DFT results

According to r2SCAN, Ru at the fcc Cu Σ13 (431)[-111] symmetric tilt boundary (replacing copper 1.3 Å from the grain-boundary plane, one solute atom for every 0.98 nm²) (remark: this method missed its lab check) has an energy change on moving the solute from a substitutional site in bulk Cu to the segregation site of 0.02 eV.